DFT results

r²SCAN predicts that In4GeS3 [#139] (remark: without LO-TO splitting) has a maximum zone-center phonon frequency (no LO-TO splitting) of 213 cm^-1.
PBEsol predicts that BaTa2As2O11 [#166] (under biaxial strain of -2.4% in the (11-20) plane) (remark: without LO-TO splitting) has a maximum zone-center phonon frequency (no LO-TO splitting) of 1065 cm^-1.
LDA predicts that In2PdNi [#123] (+6.75% [001]/[100] shear strain) (remark: without LO-TO splitting) has a maximum zone-center phonon frequency (no LO-TO splitting) of 221 cm^-1.
PET-MAD-S 1.6 (machine-learned potential) predicts that BaSrAuGa [R3m] (remark: without LO-TO splitting) has a maximum zone-center phonon frequency (no LO-TO splitting) of 152 cm^-1.
PBEsol gives CuAuIn2S4 [#82] (remark: without LO-TO splitting) a maximum zone-center phonon frequency (no LO-TO splitting) of 316 cm^-1.
PBEsol predicts that LaScZn2 [#123] (remark: without LO-TO splitting) has a maximum zone-center phonon frequency (no LO-TO splitting) of 199 cm^-1.
HSE06 predicts that Cd2Hg2Zn3Te7 [#160] (remark: without LO-TO splitting) has a maximum zone-center phonon frequency (no LO-TO splitting) of 190 cm^-1.
PBEsol gives Ga5N2PSbAs [Cm] (remark: without LO-TO splitting) a maximum zone-center phonon frequency (no LO-TO splitting) of 535 cm^-1.
PBEsol predicts that HgZnSn2P4 [#82] (remark: without LO-TO splitting) has a maximum zone-center phonon frequency (no LO-TO splitting) of 346 cm^-1.
HSE06 predicts that Zr2MoAu [P4/mmm] (remark: without LO-TO splitting) has a maximum zone-center phonon frequency (no LO-TO splitting) of 236 cm^-1.
r2SCAN+D3(BJ) predicts that LuHAt2 [#194] (pressurized to 2 GPa) (remark: without LO-TO splitting) has a maximum zone-center phonon frequency (no LO-TO splitting) of 883 cm^-1.
r²SCAN gives Mg2Hg3STe4 [R3m] (remark: without LO-TO splitting) a maximum zone-center phonon frequency (no LO-TO splitting) of 267 cm^-1.